Simulation summary

## LiTaPtZn [F-43m]
rSCAN results
average electron effective mass: 0.34 m₀